First-principles data

compound; symmetry; case; theory; remark; result
orthorhombic Zr2Ni2In; Cmmm; -; WC; -; density of states within about 0.2 eV of the Fermi level 0.713 states/eV per atom
TaAlSi; -; (0001) film, ≈11 Å thick, Al → Ga substitution at the outermost Al sites; MS0; doubtful: the average over energy may be far from the value at the Fermi level itself, and can even change the other way; density of states within about 0.2 eV of the Fermi level 0.468 states/eV per atom
orthorhombic MnNi5; Cmmm; -; PBEsol+SOC; -; "density of states within about 0.2 eV of the Fermi level 1.186 states/eV per atom; largest spin moment on one atom 3.066 μB; largest orbital moment on one atom, in size 0.036 μB"
IrRh2Pt; R-3m; (11-20) surface, 4.1 Å film; vdW-DF-cx; -; density of states within about 0.2 eV of the Fermi level 2.331 states/eV per atom
ZrNi2Ga; -; (110) film, ≈8 Å thick, Ga → Ge substitution at the outermost Ga sites; MVS; -; density of states within about 0.2 eV of the Fermi level 0.675 states/eV per atom
TiNi2Si3; I4/mmm; (101) surface, 7.3 Å film; hybrid DFT (HSE06); -; density of states within about 0.2 eV of the Fermi level 0.292 states/eV per atom
NiAu4; I4/m; (110) surface, 4.5 Å film; DFT (PBEsol); doubtful: the average over energy may be far from the value at the Fermi level itself, and can even change the other way; density of states within about 0.2 eV of the Fermi level 0.897 states/eV per atom
orthorhombic LaPdIn2; Cmcm; (001) surface plane, 7.5 Å slab; mBEEF; -; density of states within about 0.2 eV of the Fermi level 0.798 states/eV per atom